{"formula": "strontium titanate (SrTiO3)", "sg": "Pm-3m, no. 221", "case": "(100) slab, cubic perovskite structure, 15.6 Å slab, relaxed in the 1×1 cell, cut between atomic planes 1.95 Å apart, with Sr and O outermost on one side and Ti and O on the other, on the side cut with Sr and O outermost, for the O atom 1.95 Å below the outermost atom", "xc": "DFT (r2SCAN)", "remark": "in r2SCAN the structure is unstable, or nearly so, even before it's strained; may depend on the slab's thickness", "z − z_bulk (z along the outward surface normal) [Å]": 0.01, "lateral displacement relative to the bulk-terminated position [Å]": 0.00, "Bader charge [e]": -1.33, "minimum O-Ti distance [Å]": 1.948}
{"formula": "LiNbO3", "sg": "R3c", "case": "(01-12) surface, LiNbO3-type structure, 18.7 Å slab, relaxed in the 1×1 cell, cut between atomic planes 0.98 Å apart, with Li outermost on one side and O on the other, on the side cut with Li outermost, for the O atom 0.14 Å below the outermost atom", "xc": "DFT (r2SCAN)", "remark": "may depend on the slab's thickness", "z − z_bulk (z along the outward surface normal) [Å]": 0.04, "lateral displacement relative to the bulk-terminated position [Å]": 0.05, "Bader charge [e]": -1.25, "minimum O-Nb distance [Å]": 1.824}
{"formula": "WC", "sg": "P-6m2", "case": "(10-10) surface, WC-type structure, 17.7 Å slab, relaxed in the 1×1 cell, cut between atomic planes 1.68 Å apart, with C outermost on one side and W on the other, on the side cut with C outermost, for the C atom 2.32 Å below the outermost atom", "xc": "DFT (r2SCAN)", "z − z_bulk (z along the outward surface normal) [Å]": -0.01, "lateral displacement relative to the bulk-terminated position [Å]": 0.00, "Bader charge [e]": -1.42, "minimum C-W distance [Å]": 2.194}
{"formula": "Ru", "sg": "P63/mmc", "case": "kink in the close-packed steps (A and B in turn) on the (0001) surface, unreconstructed, from the vicinal (-1 4 -3 25) surface with kinks 9.4 Å apart and terraces 8.3 Å wide, mean of the A and B steps, mean over the Ru atoms with 9 neighbours within 3.15 Å", "xc": "DFT (PBEsol)", "outward displacement from the bulk position normal to the vicinal surface [Å]": -0.08, "average change from bulk in the lengths of bonds to neighboring atoms [%]": -1.4, "centre of the occupied d band (εd − EF) [eV]": -2.84}